Simulation summary

formula, system, functional, spin population summed over all C atoms [electrons], spin population summed over all Cl atoms [electrons], spin population summed over all Si atoms [electrons], spin population summed over all V atoms [electrons]
4H-SiC, "complex of chlorine substituting for carbon and vanadium substituting for silicon, 4H polytype, charge +3, spin 1/2, on the quasi-cubic site of C and the quasi-cubic site of Si, about Cs symmetry", PBEsol on HSE06 geometries, 0.09, 0.01, 0.08, 0.82